DFT results

one F atom on freestanding h-BN monolayer with a 6-atom vacancy cluster (one hexagon) by r2SCAN+rVV10 (remark: r2SCAN+rVV10 missed the one such barrier measured; the top is no saddle, but the path's highest minimum; only between two bound sites, not for getting free; leaving the opening costs more) => barrier to pass through the sheet from where it lands 0.00 eV